Simulation summary

L21 Ni₂NbAl / PBE0 / net magnetic moment: 0.0 μB per atom
Heusler Pd₂TiIn / BLYP / net magnetic moment: 0.0 μB per atom